Relaxed structures from a DFT study of the aqueous equilibrium [GaI(H2O)5]²⁺ + I⁻ ⇌ [GaI2(H2O)4]⁺ + H2O

They can include metastable forms and fragments. Learned potentials proposed many of the starting structures.

A dissolved species (1 Ga, 8 H, 2 I and 4 O atoms, charge +1, singlet), relaxed in B3LYP-D4 in a continuum of water:
15
pbc="F F F"
Ga 0.215 -0.627 -0.213
I 2.632 -1.379 -1.012
I -1.158 -2.889 -0.444
O 0.93 1.321 0.126
O 0.658 -0.943 1.81
O -0.358 0.051 -2.11
O -1.52 0.357 0.449
H 1.842 1.481 -0.172
H -0.111 -0.891 2.407
H -1.29 0.325 -2.176
H -1.421 0.902 1.25
H 0.159 0.805 -2.447
H 1.319 -0.334 2.186
H -2.292 -0.215 0.605
H 0.393 2.036 -0.26

A dissolved species (1 Ga, 6 H, 2 I and 3 O atoms, charge +1, singlet), relaxed in B3LYP-D4 in a continuum of water:
12
pbc="F F F"
Ga -0.319 -0.033 -0.544
I -0.43 1.931 -2.173
I -1.442 -2.3 -0.901
O -1.943 0.699 0.609
O 0.735 0.284 1.115
O 1.522 -0.722 -1.337
H 0.26 0.263 1.966
H -2.253 0.132 1.339
H 2.261 -0.087 -1.353
H 1.563 -0.218 1.229
H 1.884 -1.538 -0.946
H -1.837 1.587 0.996

A dissolved species (1 Ga, 4 H, 2 I and 2 O atoms, charge +1, singlet), relaxed in B3LYP-D4 in a continuum of water:
9
pbc="F F F"
Ga 0.106 -0.29 -0.771
I -1.356 0.611 -2.611
I 1.896 -2.002 -1.213
O -1.039 -0.968 0.689
O 0.926 1.267 0.132
H -1.752 -0.387 1.017
H 1.472 1.091 0.923
H 0.344 2.018 0.357
H -0.597 -1.341 1.477

A dissolved species (1 Ga, 8 H, 2 I and 4 O atoms, charge +1, singlet), relaxed in B3LYP-D4 in a continuum of water:
15
pbc="F F F"
Ga 0.21 0.648 0.13
I -1.2 2.898 0.157
I 2.647 1.523 0.722
O -0.203 0.168 2.128
O 0.516 0.755 -1.938
O 0.945 -1.317 -0.007
O -1.531 -0.434 -0.345
H 1.16 0.116 -2.292
H 1.913 -1.4 0.048
H -1.685 -1.232 0.193
H 0.324 -0.572 2.481
H -1.131 -0.064 2.315
H -2.358 0.078 -0.308
H -0.286 0.644 -2.479
H 0.679 -1.81 -0.804

A dissolved species with 12 outer waters (1 Ga, 32 H, 2 I and 16 O atoms, charge +1, singlet), relaxed in B3LYP-D4 in a continuum of water:
51
pbc="F F F"
Ga -0.717 1.134 0.615
I -3.175 2.342 0.56
I 0.545 3.035 2.066
O -1.122 -0.012 2.275
O -0.176 1.942 -1.171
O 0.919 0.021 0.469
O -1.641 -0.428 -0.505
H 0.26 1.334 -1.828
H 1.738 0.157 1.023
H -1.133 -1.294 -0.571
H -0.819 -0.961 2.167
H -2.068 -0.054 2.596
H -2.505 -0.662 -0.125
H -0.866 2.408 -1.713
H 1.205 -0.427 -0.376
O 1.849 -1.276 -1.655
H 1.649 -0.636 -2.374
H 2.798 -1.176 -1.392
O 4.306 -0.888 -0.54
H 4.856 -1.672 -0.396
H 3.999 -0.618 0.357
O -0.212 -2.514 2.035
H -0.193 -2.707 1.067
H -0.756 -3.209 2.435
O -0.242 -2.676 -0.696
H 0.582 -2.351 -1.135
H -0.591 -3.397 -1.242
O 0.7 0.529 -3.329
H -0.226 0.243 -3.491
H 0.804 1.349 -3.867
O 0.518 2.957 -4.648
H 1.119 3.645 -4.325
H -0.323 3.105 -4.16
O -3.623 -0.094 3.196
H -4.051 -0.955 3.057
H -4.108 0.52 2.618
O 1.992 -1.683 3.586
H 1.315 -2.087 2.999
H 1.463 -1.051 4.127
O -1.807 2.859 -3.105
H -2.603 3.4 -2.999
H -2.115 1.936 -3.268
O -2.056 0.139 -3.241
H -2.033 -0.106 -2.29
H -2.685 -0.466 -3.661
O 3.167 -0.013 1.844
H 3.476 0.782 2.305
H 2.83 -0.635 2.551
O 0.295 0.176 4.784
H -0.317 -0.237 5.412
H -0.223 0.27 3.958
